DFT results

1. reaction Co(Me-amd)2* + H* → Co(Me-amd)* + HMe-amd* on Si-terminated CoSi2(111), HMe-amd: N,N'-dimethylacetamidine, Me-amd: N,N'-dimethylacetamidinate: harmonic transition-state theory on r2SCAN+rVV10//rev-vdW-DF2 (remark: the same calculation in rev-vdW-DF2 missed its lab check on barriers) log10(kf/s⁻¹) at 200 °C, per site at unit coverages 4.5, log10(kf/s⁻¹) at 300 °C, per site at unit coverages 6.0, log10(kf/s⁻¹) at 400 °C, per site at unit coverages 7.1, log10(k_rev/s⁻¹) at 300 °C, per site at unit coverages 0.7
2. *SiH3Br → *SiH3 + *Br on t-WSi2(112) (tetragonal phase, Si-terminated): harmonic transition-state theory on RPBE//rev-vdW-DF2 (remark: the reactant is unbound in this method, so this means little) 200 °C forward rate constant, log10(k/s⁻¹) 8.5, 300 °C forward rate constant, log10(k/s⁻¹) 9.0, 400 °C forward rate constant, log10(k/s⁻¹) 9.4